First-principles data

Crystal  Space group  System  Method  Remark  Result
hydroxylated (001) surface of monoclinic ZrO2 with 7.5 bridging OH groups per nm²  -  adsorbed product of the step O-H* + O-Hf(C5H5)(NMe2)2* → (O)2Hf(C5H5)(NMe2)* + HNMe2 (earlier: HfCp(NMe2)3 binds at O-H and loses NMe2 as HNMe2), adsorbed at an areal density of 0.93/nm²  r²SCAN on r²SCAN+rVV10 geometries  the product may have lower forms  vacuum-level shift upon adsorption (vs. the adsorbate-free surface) -0.42 eV
hydrogen transfer to the surface (SiH2I2* → SiHI2* + H*) on Si-terminated C54-TiSi2(111) with an initial Br adatom density of 8.8 nm⁻²  -  simulation cell of 1.36 nm² in the surface plane  harmonic transition-state theory on optB88-vdW//rev-vdW-DF2  the same calculation in rev-vdW-DF2 missed its lab check on clean surfaces' barriers; the surface itself rearranges; the layer rearranges into a lower form than its reference; the layer has a lower arrangement that the search missed; the barrier may be too high, as the path starts above the reactants' lowest state; counts from the reactant's rearranged layer; the top may be too high, as its layer is in a higher form than the reactant's; the search may have missed a lower arrangement of the layer; may include a further rebuilding of the surface; the layer is metastable  log₁₀ of the forward rate constant kf (s⁻¹) at 200 °C -9.3; log₁₀ of the forward rate constant kf (s⁻¹) at 300 °C -5.4; log₁₀ of the forward rate constant kf (s⁻¹) at 400 °C -2.7
hydroxylated monoclinic HfO2(-111), with 2.3 terminal OH and 2.3 bridging OH per nm²  -  Cl atom (in Cl5W; bonded to W; Cl-W 2.32 Å; one of 2 alike) of reacted WCl6 (split into Cl5W (on Hf and O) and Cl (on Hf)), coverage 0.76 per nm²  r²SCAN ΔSCF on r²SCAN+rVV10 geometries  its lab check passed, but had no case like this; other products may be lower; less sure, as electrons probably drifted into a level that the hole pulls down  Cl 2p3/2 binding energy (referenced to the vacuum level of the adsorbate-free surface, calibrated to one measured line) 203.78 eV
amorphous indium-gallium oxide (2:1 In:Ga)  -  H atom (of a hydroxyl; nearest O at 0.983 and 1.90 Å; its O has Ga at 1.94 Å (which has 5 O), In at 2.26 Å (4 O), In at 2.50 Å (6 O)) at interstitial H (charge -1; as a hydroxyl; nearest metals Ga at 2.5 Å, In at 2.7 Å, In at 2.8 Å, In at 3.0 Å and In at 3.1 Å)  LAK on r²SCAN geometries  such values missed their lab check, which had only other elements; a learned potential made the glass; it may ionize in a larger cell; metals trap two of the electrons, and in HSE06 such forms are almost never as stable as charge +1; includes a lasting rearrangement of the glass  electric quadrupole coupling constant C_Q of the ²H nucleus 0.237 MHz; ηQ 0.02
amorphous InGaZnO4 generated with a cooling rate of 270 K/ps  -  O atom (neighbours Zn at 1.97 Å (which has 4 O), In at 2.18 Å (6 O), In at 2.21 Å (5 O), In at 2.27 Å (4 O); 2.56 Å from the defect) at an O vacancy with one H 3.7 Å away (charge 0; as H on metal; the missing O was bonded to 2 In and 1 Ga; the metals nearest to the vacant site are In at 2.0 Å, Zn at 2.2 Å, Zn at 2.6 Å, Zn at 2.7 Å and Ga at 2.9 Å)  DFT (r2SCAN)  a learned potential made the glass; it may ionize in a larger cell  integrated s spin density within the atom's PAW sphere 0.015 electrons; atomic p spin population (PAW sphere) 0.072 electrons
Si on Ga's site near the interface of Si3N4 on the polar faces of GaN  -  0.8 Å into the GaN from interface 1, the Ga face, (0001), of GaN against Si3N4  hybrid DFT (HSE06)  one site in one model; one charge is only metastable; this method missed its lab check  +1/0 trap level above the GaN valence band edge 3.62 eV; 0/-1 trap level above the GaN valence band edge 3.77 eV
fifth intermediate in the aqueous cleavage of the Si-N bond of Si(OSiH3)(NH2)2-NHSiH3 (a cluster model of silicon oxynitride) by H2F3⁻  -  3 further explicit waters, etchant at 1 mol/L, associative path; at this point: adduct  B3LYP-D4/C-PCM  -  length of the Si–N bond to the leaving group 2.012 Å
zinc-blende ZnSe  F-43m  Se on Zn's site, net spin 0 μB at charge 0 and 1 μB at charge -1  HISS  a lower electronic state was found; one vibration describes it poorly; such values missed their lab check  dimensionless Huang–Rhys coupling constant S for the defect relaxing in charge state 0 from its charge -1 geometry 83; effective phonon energy at charge 0, 0/-1 configuration coordinate 13 meV; dimensionless Huang–Rhys coupling constant S for the defect relaxing in charge state -1 from its charge 0 geometry 100; effective phonon energy at charge -1, 0/-1 configuration coordinate 11 meV; photoluminescence linewidth at 0 K for recombination of a valence-band hole with the defect in charge state -1 0.26 eV
amorphous In-Ga-Zn-O (In:Ga:Zn = 1:4:1)  -  O atom (bonded to 2 Ga and 2 Zn; 3.53 Å from the defect) at interstitial H (charge -1; as a hydroxyl; nearest metals Ga at 2.4 Å, Ga at 2.4 Å, Ga at 2.5 Å, In at 2.6 Å and Ga at 2.8 Å)  DFT (r2SCAN)  such values missed their lab check; a learned potential made the glass; metals trap two of the electrons, and in HSE06 such forms are almost never as stable as charge +1; includes a lasting rearrangement of the glass  ¹⁷O C_Q 3.76 MHz; ηQ 0.13
polar Pca2₁ Hf0.75Zr0.25O2 containing Ca on 3.12% of cation sites together with compensating O-site vacancies on 1.56% of O sites  -  zero external stress, random alloy modelled by one Hf23Zr8CaO63 SQS  DFT (LDA)  not checked against measurements  one third of the trace of the optical dielectric tensor 5.18
uncovered (110) surface of SnO2 in the rutile structure  -  reaction Sn* + 2 In(CH3)3(g) → [2 In in Sn's place, with 2 CH3 adsorbed]* + Sn(CH3)4(g) at a top Sn atom (originally bonded to 5 O), lateral cell area of 1.29 nm²  RPBE//r²SCAN+rVV10  not checked against measurements; a state may be metastable; sensitive to the slab's thickness  energy of reaction for the conversion -2.72 eV
amorphous Al2O3 with 7.2 OH per nm²  -  C atom (bonded to H, 2 C and Zr; one of 5 alike) of intact adsorbed ZrCp(NMe2)3, coverage 0.45 per nm²  r²SCAN ΔSCF on r²SCAN+rVV10 geometries  not checked against measurements; one small patch, and a learned potential made the glass; the surface is metastable, as it has a lower form; at best metastable, as a reacted form is lower; a bond of the surface opens  core-level shift of C 1s relative to C bonded to H, 2 C and Zr in gaseous ZrCp(NMe2)3 0.41 eV; initial-state part of the C 1s shift (relative to C bonded to H, 2 C and Zr in gaseous ZrCp(NMe2)3) 0.97 eV; final-state (screening) part of the C 1s shift (relative to C bonded to H, 2 C and Zr in gaseous ZrCp(NMe2)3) -0.56 eV